{"formula": "KGaTi2O6", "sg": "C2/c", "xc": "r2SCAN meta-GGA", "electron density of states mass [m_e]": 11, "effective density of conduction states at 300 K [per cm³]": 8.7e+20, "distance to the next conduction band [eV]": 0.30, "hole mass [m_e]": 6.4, "hole density of states mass [m_e]": 12, "effective density of valence states at 300 K [per cm³]": 1.1e+21}
{"formula": "Ba4PaRu3O12", "sg": "Cm, No. 8", "xc": "r2SCAN meta-GGA", "electron density of states mass [m_e]": 8.5, "effective density of conduction states at 300 K [per cm³]": 6.3e+20, "distance to the next conduction band of its spin [eV]": 0.05, "hole mass [m_e]": 5.2, "hole density of states mass [m_e]": 6.1, "effective density of valence states at 300 K [per cm³]": 3.8e+20}